DFT results

formula; space group; case; theory; conductivity effective mass at an electron concentration of 10²⁰ cm⁻³ and 300 K [m0]; peak thermoelectric power factor (PF) for electrons at 300 K with a constant relaxation time of 10 fs [μW/(cm K²)]; n-type PF_max (best axis, 300 K, τ = 10 fs) [μW/(cm K²)]; conductivity effective mass at a hole concentration of 10²⁰ cm⁻³ and 300 K [m0]; power factor S²σ at optimal hole doping at 300 K for a relaxation time of 10 fs [μW/(cm K²)]; best-axis power factor S²σ at optimal hole doping at 300 K for a relaxation time of 10 fs [μW/(cm K²)]
orthorhombic Cs2ZnSn; Cmcm, #63; temperature: 300, doping: 20; r²SCAN with spin-orbit coupling; 0.82; 15.4; 32.8; 1.61; 12.9; 19.9